Calculated properties

| compound | method | remark | result |
|---|---|---|---|
| Si49C23N19H9 glass (mass density 2.643 g cm⁻³) | r2SCAN+rVV10 | a learned potential made the glass | harmonic heat capacity (500 K) 1.01 J/(g K); harmonic heat capacity (600 K) 1.08 J/(g K) |
| Ge48Sb14Te38 glass | r2SCAN+rVV10 | a learned potential made the glass | harmonic heat capacity (500 K) 0.245 J/(g K); harmonic heat capacity (600 K) 0.246 J/(g K) |
| amorphous Hf46Al44La5Si5 oxynitride with 5% N | r2SCAN+rVV10 | a learned potential made the glass | harmonic heat capacity (100 K) 0.137 J/(g K); harmonic heat capacity (150 K) 0.214 J/(g K); harmonic heat capacity (200 K) 0.278 J/(g K); harmonic heat capacity (250 K) 0.329 J/(g K); harmonic heat capacity (300 K) 0.368 J/(g K); harmonic heat capacity (400 K) 0.420 J/(g K) |
| As50Ga17Te33 glass | r2SCAN+rVV10 | a learned potential made the glass | harmonic heat capacity (500 K) 0.269 J/(g K); harmonic heat capacity (600 K) 0.270 J/(g K) |